Computed values

V₈Cr intermetallic (space group I4/mmm) by HSEsol → DOS near E_F (about ±0.2 eV) 1.153 states/eV per atom
TiPd2Au4 (space group C2/m) by EAM (force field) → wavenumber of the lowest-lying optical phonon at the Brillouin zone centre (negative if imaginary) 64.61 cm⁻¹
1T-ZrTe₂ (space group P-3m1), +3.6% shear strain between [11-20] and [1-100] by HSE06+D3(BJ) → DOS near E_F (about ±0.2 eV) 0.136 states/eV per atom
strontium iridium oxide (Sr₃IrO₆) (space group Fm-3m) by r2SCAN-L → maximum atom-resolved spin moment 1.542 Bohr magnetons
ScSbS (space group P4/nmm), on the lattice of ScAsS by DFT (PBEsol) (remark: doubtful: the k-mesh, or the interpolation on it, may be too coarse) → DOS near E_F (about ±0.2 eV) 0.083 states/eV per atom
InSiTe₃ (space group P-31m) by LDA+SOC (remark: doubtful: the gap is so narrow that the bands may be crossed or inverted) → calculated minimum direct band gap 0.469 eV
LaCdIn₅ intermetallic (space group P4/mmm) by hybrid DFT (HSE06) → isotropic shear modulus μ (Hill approximation) 19.67 GPa, Hill Young's modulus E_H 51.85 GPa, single-crystal elastic constant C11 73.21 GPa, single-crystal elastic constant C12 25.57 GPa, single-crystal elastic constant C13 39.60 GPa, single-crystal elastic constant C44 22.26 GPa
Pd₂CoIn intermetallic (space group P4/mmm) by DFT (r2SCAN) → speed of sound (longitudinal, polycrystalline) 4.667 km s⁻¹, isotropic aggregate V_S 2.365 km s⁻¹, elastic Debye temperature θ_D 316.8 K
TiNi₇ intermetallic (space group P-6m2) by DFT (PBEsol) → isotropic aggregate V_S 3.067 km s⁻¹, elastic Debye temperature θ_D 463.1 K
MgZrPd₂ intermetallic (space group Cmmm), +4.5% biaxial strain in the (100) plane by hybrid DFT (HSE06) → DOS near E_F (about ±0.2 eV) 0.514 states/eV per atom
potassium magnesium bismuth iodide (KMgBiI₆) (space group P312), +1.5% biaxial strain in the (0001) plane by PET-OMAD-S (machine-learned potential) → volume 43 A^3/atom
Hg₃Pb₃S₂Te₄ (space group P4mm) by vdW-DF2 → reflectance R at λ = 589 nm 55.24 %, optical constant n at 589 nm 3.409, optical constant n at 193 nm 1.133, extinction coefficient κ (λ = 193 nm) 1.378
RhCu4Al7 (space group Cmm2), at 16 GPa by DFT (LDA) → volume 12 A^3/atom
silver cadmium aluminum telluride (AgCd₂AlTe₄) (space group I-42m) by MACE-MPA-0+D3(BJ) (machine-learned potential) → wavenumber of the lowest-lying optical phonon at the Brillouin zone centre (negative if imaginary) 24.25 cm⁻¹
Ta4AlPb (space group I422) by hybrid DFT (HSE06) → calculated energy band gap 0.0 eV
CuGeF₆ (space group R-3), on the lattice of CuSiF6 by DFT (r2SCAN) → average nearest-neighbor distance 1.825 Å, average Ge-site bond length (6 nearest neighbors) 1.802 Å